First-principles data

BLYP gives Sr₂CaLaIr (space group P4/mmm, tetragonal) a density of states within about 0.2 eV of the Fermi level of 0.706 states/eV per atom.

DFT (r2SCAN) gives Zn₅S₄Te (space group R3m, rhombohedral) (under 4.5 GPa) a volume of 20.1 Å³ per atom.